DFT results

HSE06 gives Ge2HfO6Ti (Amm2) (on the lattice of Sn2HfTiO6) a calculated band gap Eg of 3.58 eV.

PBE+D3(BJ) predicts that TiMo2NbS8 (P3m1) (-2% uniaxial strain along [1-100]) has a mean strain normal to the load axis of 0.432 %.

PBE predicts that Al2AsSb (R3m) (+3% uniaxial strain along [11-20]) (remark: without LO-TO splitting) has a highest optical phonon frequency at Γ of 343 1/cm.

r2SCAN+rVV10 predicts that diamond cubic Si (Fd-3m) (at 1.5 GPa) has a G_VRH of 68.78 GPa, an E_Hill of 169.5 GPa, an elastic stiffness constant C11 of 175.4 GPa, an elastic stiffness constant C12 of 70.58 GPa and an elastic stiffness constant C44 of 82.49 GPa. Experiment gives Si (Fd-3m) at ambient pressure a shear modulus of 63.7 GPa (300 K). Experiment gives Si (diamond structure, Fd-3m) at ambient pressure a C11 of 165.77 GPa (298 K). Experiment gives Si (diamond, Fd-3m) a C44 of 79 GPa (single crystal, 298 K, p-type, 160 ohm cm, Debye-Sears effect). Experiment gives Si (diamond, Fd-3m) at ambient pressure a Young's modulus of 160 GPa and a C12 of 63.9 GPa (single crystal, pure).